Calculations on Zr(N(CH3)2)2Cp adsorbed on Si-terminated ZrSi2(021) (axes c < a < b) with rev-vdW-DF2 yield a shortest Zr–Si bond length between adsorbate and surface of 2.86 angstrom, a nearest-neighbor distance from adsorbate Zr to surface Zr of 3.39 angstrom, a shortest N–Zr bond length between adsorbate and surface of 2.44 angstrom, a Zr–N bond length in the adsorbate of 2.30 angstrom, a max. C-N bond length (adsorbate) of 1.48 angstrom and a max. Zr-C bond length (adsorbate) of 2.56 angstrom.
Calculations on adsorbed ZrCl₄ on the clean (001) surface of C54-TiSi₂ (adsorbed without dissociation, 0.64/nm²) with optB88-vdW (remark: partly dissociated, with a bond stretched by over 18%; the thin slab distorts; the surface is metastable, as it has a lower form) yield a shortest bond from adsorbate Zr to surface Si of 2.59 angstrom.
Calculations on Zr(NEtMe)4 adsorbed on bare Si(100), with buckled dimers (p(2×2)) (adsorbed without dissociation, 0.42/nm²) with r2SCAN+rVV10 (remark: partly dissociated, with a bond stretched by over 18%) yield a shortest bond from adsorbate Zr to surface Si of 2.97 angstrom, a shortest bond from adsorbate N to surface Si of 1.84 angstrom, a maximum adsorption-induced Zr–N bond length change of 0.380 angstrom, a maximum adsorption-induced C–N bond length change of 0.047 angstrom and a maximum adsorption-induced C–H bond length change of -0.014 angstrom.